Simulation summary

compound & symmetry & functional & result & experimental value \\
\hline
Hg2Nb2O7 & Fd-3m & r²SCAN & density ρ 8.06 g/cm^3; energy relative to competing phases -11 meV per atom; cohesive energy Ec 5.06 eV atom⁻¹ & - \\
orthorhombic zirconium disilicide & Fddd & r²SCAN & density ρ 4.93 g/cm^3; total DOS at the Fermi energy 0.317 per eV per atom & ZrSi2 (orthorhombic, Cmcm): density 4.88 g/cm³ (theoretical density) \\
monoclinic CsLiSO3·2H2O & Cm & r²SCAN & density ρ 2.79 g/cm^3; energy relative to competing phases 45 meV per atom; cohesive energy Ec 3.87 eV atom⁻¹ & - \\
orthorhombic Sr2RhIr4B4 & Fmmm & r²SCAN & density ρ 11.37 g/cm^3; energy relative to competing phases 22 meV per atom; cohesive energy Ec 6.28 eV atom⁻¹; total DOS at the Fermi energy 0.39 per eV per atom & - \\
cubic double perovskite strontium aluminum niobate & - & r2SCAN+rVV10 & density ρ 5.54 g/cm^3; energy relative to competing phases -67 meV per atom; cohesive energy Ec 6.52 eV atom⁻¹ & - \\
tetragonal gallium tantalate & I4_1md & r²SCAN & density ρ 8.03 g/cm^3; cohesive energy Ec 6.34 eV atom⁻¹ & - \\
rhombohedral Pt3In2S2 & R-3m & r²SCAN & density ρ 10.77 g/cm^3; energy relative to competing phases 129 meV per atom; cohesive energy Ec 4.45 eV atom⁻¹; total DOS at the Fermi energy 0.31 per eV per atom & - \\
monoclinic TiReO5(CN) & Cm & r2SCAN+rVV10 & density ρ 4.31 g/cm^3; energy relative to competing phases 467 meV per atom; cohesive energy Ec 5.87 eV atom⁻¹; total DOS at the Fermi energy 0.16 per eV per atom & - \\